Computed values

[r²SCAN] La2NiIr3P4 (P-4m2): spontaneous magnetization = 0.067 T, Fermi-level spin polarization = -16 %
[r²SCAN] monoclinic Cu2AgAu2Al2 (C2/m): C11 = 210 GPa, C12 = 126 GPa, C13 = 104 GPa, C22 = 141 GPa, C23 = 115 GPa, C33 = 149 GPa
[r²SCAN] monoclinic Ca2MgRhO6 (P2_1/c): shear modulus = 76.2 GPa, elastic modulus (E) = 195 GPa, ν = 0.28, D_calc = 4.43 g/cm^3, B = 145 GPa, universal elastic anisotropy index = 0.09
[r²SCAN] monoclinic Sc5Ni2 (C2/c): C11 = 113 GPa, C12 = 60.2 GPa, C13 = 49.9 GPa, C22 = 111 GPa, C23 = 60.1 GPa, C33 = 111 GPa
[r2SCAN+rVV10] Nb2WSeS5 (Cm): resistivity × MFP, worst axis = 814 ×10⁻¹⁶ Ω m²
[r2SCAN+rVV10] Rb3Au3As2 (R-3m): average Bader charge of Rb = 0.77 e, average Bader charge of Au = -0.40 e, average Bader charge of As = -0.56 e
[r²SCAN] rhombohedral K2Pb(SeO4)2 (R-3m): 4p-projected electron count per Se site in the occupied bands = 1.4, barycentre of the filled part of the Se 4p band referenced to the valence band edge Ev = -5.27 eV, 2p-projected electron count per O site in the occupied bands = 4.9, barycentre of the filled part of the O 2p band referenced to the valence band edge Ev = -2.22 eV
[r²SCAN] monoclinic Ca2Rh2In3Sn (Cm): theoretical band gap = 0.00 eV
[r2SCAN+rVV10] monoclinic K2EuSiSe5 (P2_1/c): C44 = 10.7 GPa, C55 = 19.8 GPa, C66 = 11.7 GPa, C15 = 1.0 GPa, C25 = -3.8 GPa, C35 = 2.8 GPa
[r²SCAN] tetragonal Ce4US5 (I4/m): volume per atom = 24.0 Å^3/atom
[r²SCAN] triclinic Cr19S30 (P-1): spontaneous magnetization = 0.73 T, Fermi-level spin polarization = 100 %
[r²SCAN] monoclinic CaZnP (C2/m): band gap pressure coefficient = 8.2 meV/GPa, theoretical bandgap volume deformation potential αV = -0.51 eV, theoretical direct band gap deformation potential ∂Eg,dir/∂ln V = 1.26 eV, B = 62.0 GPa